PBE0-D3(BJ)//ωB97X-D3(BJ) predicts that the gas-phase ligand exchange Sc(N(CH3)2)3 + AlH3 → ScH(N(CH3)2)2 + AlH2(N(CH3)2) (remark: not checked against measurements) has an enthalpy of reaction at 298 K of 1.5 kJ mol⁻¹.
ωB97M-V//PBE0-D3(BJ) predicts that the gas-phase reaction Zn(OMe)2 + H2O → Zn(OH)(OMe) + MeOH (remark: not checked against measurements) has a reaction enthalpy at 298 K of -7.9 kJ mol⁻¹, a reaction free energy at 298 K and 1 bar of -14 kJ mol⁻¹, a reaction free energy at 500 K and 1 bar of -19 kJ mol⁻¹ and a reaction free energy at 700 K and 1 bar of -25 kJ mol⁻¹.
ωB97M(2)//PBE0-D3(BJ) gives the gas-phase reaction AuMe3(PMe3) + H2O → AuMe2(OH)(PMe3) + CH4 (remark: not checked against measurements) a reaction enthalpy at 298 K of -32.3 kJ mol⁻¹.
PBE0-D3(BJ)//ωB97X-D3(BJ) predicts that the reaction of IrCl3 with HI to form IrCl2I and HCl in the gas phase (remark: the same calculation in ωB97M-V missed its lab check on transition metals' reaction enthalpies; strong spin-orbit coupling is left out) has an enthalpy of reaction at 298 K of -56.7 kJ mol⁻¹.
ωB97M(2)//PBE0-D3(BJ) gives the gas-phase reaction GaBr3 + NH3 → GaBr2(NH2) + HBr (remark: not checked against measurements) a reaction enthalpy at 298 K of 69.8 kJ mol⁻¹.
ωB97M(2)//PBE0-D3(BJ) predicts that the gas-phase reaction GaMe2(NHEt) → GaMe2(NH2) + C2H4 (remark: not checked against measurements) has a reaction enthalpy at 298 K of 67.4 kJ mol⁻¹.
ωB97M-V//ωB97X-D3(BJ) predicts that the gas-phase oxidative addition NbCp(CO)3 + H2 → NbH2Cp(CO)3 (remark: this method missed its lab check on transition metals' reaction enthalpies) has an enthalpy of reaction at 298 K of -91.6 kJ mol⁻¹, a Gibbs free energy of reaction at 100 °C and 1 bar of -46.5 kJ mol⁻¹, a Gibbs free energy of reaction at 200 °C and 1 bar of -34.1 kJ mol⁻¹, a Gibbs free energy of reaction at 300 °C and 1 bar of -21.7 kJ mol⁻¹ and a Gibbs free energy of reaction at 400 °C and 1 bar of -9.4 kJ mol⁻¹.
ωB97M-V//ωB97X-D3(BJ) gives the gas-phase abstraction Ir(acac)(cod) + H → Ir(CH3C(O)CHC(CH2)O)(cod) + H2 (acac: acetylacetonate, cod: 1,5-cyclooctadiene) (remark: this method missed its lab check on transition metals' reaction enthalpies) an enthalpy of reaction at 298 K of -36.5 kJ mol⁻¹, a Gibbs free energy of reaction at 100 °C and 1 bar of -43.5 kJ mol⁻¹, a Gibbs free energy of reaction at 200 °C and 1 bar of -45.9 kJ mol⁻¹, a Gibbs free energy of reaction at 300 °C and 1 bar of -48.5 kJ mol⁻¹ and a Gibbs free energy of reaction at 400 °C and 1 bar of -51.1 kJ mol⁻¹.
PBE0-D3(BJ)//ωB97X-D3(BJ) gives the reaction of Ir(CH2CHCH2)(CO)3 with HCl to form IrCl(CO)3 and CH3CHCH2 in the gas phase (remark: the same calculation in ωB97M-V missed its lab check on transition metals' reaction enthalpies) an enthalpy of reaction at 298 K of -50.9 kJ mol⁻¹.
ωB97M-V//PBE0-D3(BJ) gives the gas-phase reaction Al(MeCp)I2 → Al(MeCp)I + I (remark: not checked against measurements) a reaction enthalpy at 298 K of 307.8 kJ mol⁻¹.
ωB97M-V//ωB97X-D3(BJ) gives the gas-phase abstraction NbI5 + CH3 → NbI4 + CH3I (remark: this method missed its lab check on transition metals' reaction enthalpies) an enthalpy of reaction at 298 K of -139.0 kJ mol⁻¹, a Gibbs free energy of reaction at 100 °C and 1 bar of -145.8 kJ mol⁻¹, a Gibbs free energy of reaction at 200 °C and 1 bar of -147.5 kJ mol⁻¹, a Gibbs free energy of reaction at 300 °C and 1 bar of -148.9 kJ mol⁻¹ and a Gibbs free energy of reaction at 400 °C and 1 bar of -150.2 kJ mol⁻¹.
ωB97M-V//ωB97X-D3(BJ) gives the gas-phase silylation Rh(cod)Cp + SiH4 → Rh(SiH3)(cod) + CpH (cod: 1,5-cyclooctadiene) (remark: not checked against measurements) an enthalpy of reaction at 298 K of 174.6 kJ mol⁻¹, a Gibbs free energy of reaction at 100 °C and 1 bar of 155.7 kJ mol⁻¹, a Gibbs free energy of reaction at 200 °C and 1 bar of 150.4 kJ mol⁻¹, a Gibbs free energy of reaction at 300 °C and 1 bar of 145.1 kJ mol⁻¹ and a Gibbs free energy of reaction at 400 °C and 1 bar of 139.8 kJ mol⁻¹.